Calculated properties

According to r2SCAN, Mn2O3 (R-3) (remark: without LO-TO splitting) has a maximum zone-center phonon frequency (no LO-TO splitting) of 596 1/cm.
At the SevenNet-0 (machine-learned potential) level, Sn2Cu2Ca (C2/m) shows a Hill shear modulus of 14.08 GPa, an aggregate Young's modulus Y (VRH) of 39.11 GPa, a Poisson's ratio (Hill) of 0.388, a polycrystalline longitudinal sound velocity of 3.525 km/s, a transverse elastic wave velocity in the polycrystal of 1.506 km/s and an elastic Debye temperature θ_D of 181.8 K.
At the AM05 level, NbS2 (P42/mnm) shows a near-Fermi-level density of states (DOS, window half-width ≈ 0.2 eV) of 0.506 states/eV per atom.
According to SevenNet-l3i5 (machine-learned potential), Co3CrSc2 (R-3m) has a lowest optical phonon frequency at Γ (imaginary shown as negative) of -51.93 1/cm.